First-principles data

Compound  Symmetry  Case  Theory  Result
W3MnSi8  P4/mmm  (111) surface  r2SCAN  E_vac − EF 5.06 eV
delafossite-type CuTaN2  -  spin polarisation off  r2SCAN  formation energy per atom -0.70 eV atom⁻¹